compound	space group	case	measured	method	remark	electron effective mass [m_0]
Fe2As2N3Br3	P1	-	-	MS0	doubtful	0.50
ordered Ag2GeS2Te0.5Se0.5	Cm	-2% biaxial strain in the (001) plane	-	AM05	-	0.11
Al2GaPAs2	Imm2	+2.25% shear strain between [100] and [001]	-	r2SCAN+D4	doubtful: the differences between the cells may be largely numerical noise or rounding	0.33
Lu2C2N4O	C2/c	on the lattice of La2C2N4O	-	PBEsol	-	1.14
ordered PbMg0.5Zn0.5S2	Pm	on the lattice of Pb2MgZnSe4	-	HSE06	doubtful: a control may not isolate what it is meant to, or may not be quite as described	0.52
Ba3ZrTi2O9	Amm2	at 12 GPa	-	GLLB-SC	-	0.77
Rb2AgCuTe2	P-6m2	-	-	r2SCAN	-	0.12
C2Cl6Zn	P21/c	at 2 GPa	-	HSE06+D3	-	1.23
LaFCl2	R3m	+0.5% uniaxial strain along [1-100]	-	HSE06+D3	-	1.27
tungstic oxide (WO3)	P-421m	-	WO3 (P21/c): electron mass 0.9 m_e (298 K, approximate value)	HSE06	doubtful	0.37
CsO2Cl	Cmcm	+1.5% biaxial strain in the (100) plane	-	GLLB-SC	doubtful: the differences between the cells may be largely numerical noise or rounding	1.15
C14H12N2Se4	P-1	at 2 GPa	-	LDA	-	0.75
C2H12Ga2N2	P21/c	+0.75% shear strain between [001] and [010]	-	rMS-RPBEl	-	1.08
As2TeO6	Cmce	-	-	r2SCAN	-	0.56
SiH3F2NOS	P-1	at 0.5 GPa	-	r2SCAN+D3(BJ)	-	0.83
carborundum (SiC)	P3m1	+2% uniaxial strain along [1-100], other dimensions held	unstrained SiC (α, wurtzite, P63mc): electron mass 0.6 m_e	LDA	-	0.35
SrCdSSe	R3m	-	-	HSE06	-	0.18
hexagonal cadmium(II) telluride	-	+3.6% shear strain between [11-20] and [1-100]	unstrained CdTe (F-43m): electron mass 0.096 m_e (298 K, density-of-states)	PBEsol	-	0.06
YIn3AlN5	Imm2	-	-	mTASK	-	0.17
ordered Cd0.25Hg0.25Zn0.5Te	Pm	+2.4% biaxial strain in the (001) plane, other dimensions held	-	r2SCAN	-	0.06
Zn3InAlSe6	R3	-1.5% biaxial strain in the (0001) plane	-	r2SCAN+D3(BJ)	-	0.17
ordered ZnGa1.5Al0.5O4	R-3m	-	-	LDA	-	0.27
CClN	I4mm	-	-	LDA	-	1.03
yttrium orthotantalate (YTaO4)	Cmc21	-1.5% uniaxial strain along [001]	-	PBEsol	doubtful	1.68